{"compound": "MnPt15", "space_group": "Pm-3m, #221", "method": "LAK", "remark": "doubtful: it includes the strain energy of another functional's geometry", "formation energy [eV/atom]": 0.0}
{"compound": "ordered AlP0.25Sb0.75", "space_group": "R3m, #160", "method": "TPSS", "remark": "doubtful: it includes the strain energy of another functional's geometry", "formation energy [eV/atom]": -0.2}
{"compound": "AlMo3", "space_group": "Fm-3m", "method": "PET-OMat-S (machine-learned potential)", "formation energy [eV/atom]": 0.0}
{"compound": "CrFe5Pd2", "space_group": "I4/mmm, #139", "method": "rVV10", "remark": "doubtful", "formation energy [eV/atom]": 0.1}
{"compound": "CaSc2SiO6", "space_group": "Cc", "method": "r²SCAN", "formation energy [eV/atom]": -3.5}
{"compound": "GaSc3", "space_group": "Pm-3m, #221", "method": "SevenNet-0 (machine-learned potential)", "formation energy [eV/atom]": -0.4}
{"compound": "Ta3W2Mo4", "space_group": "P-3m1", "method": "GGA-PBEsol", "formation energy [eV/atom]": -0.1}
{"compound": "F3HgNa", "space_group": "R3c, #161", "method": "r²SCAN", "formation energy [eV/atom]": -2.1}
{"compound": "SrAgPb", "space_group": "P-62m", "method": "r²SCAN", "formation energy [eV/atom]": -0.4}
{"compound": "C5Ta2TiW2", "space_group": "R3m, #160", "method": "GGA-PBEsol", "formation energy [eV/atom]": -0.4}
{"compound": "Cu3In3Pd2", "space_group": "P-62m, #189", "method": "rev-vdW-DF2", "remark": "doubtful: it includes the strain energy of another functional's geometry", "formation energy [eV/atom]": -0.1}
{"compound": "AsScSeTe2", "space_group": "R-3m, #166", "method": "r2SCAN+D3(BJ)", "formation energy [eV/atom]": -0.8}